Simulation summary

Calculations on triclinic MnNbO4 (P-1) with r2SCAN+U yield an atomic volume of 11 Å³/atom. With r2SCAN+U, we obtain for trigonal LiMn2F6 (P321) a magnetic moment of 1.0 μB/atom. Calculations on double perovskite Ba2LuRuO6 with r2SCAN yield a spin polarisation of the current along its most favourable direction of 0.0 %. With r2SCAN+U+rVV10, we obtain for rhombohedral NiScO3 (R3) a magnetic moment of 0.2 μB/atom. Calculations on rhombohedral U5N4S (R-3m) with r2SCAN yield a ΔEf of -1.5 eV per atom. With r2SCANh, we obtain for orthorhombic Ba2Hf3O8 (Cmmm) an atomic volume of 14 Å³/atom. Calculations on cubic ZrNbTc2 (Fm-3m) with r2SCAN yield a ΔEf of -0.4 eV per atom. Measurements on Fe2O3 (α, R-3c) find a formation enthalpy of -824.2 kJ/mol, or -1.708 eV/atom (298 K). Calculations on monoclinic iron sesquioxide (C2/m) with HSE06 yield a ΔEf of -1.7 eV per atom.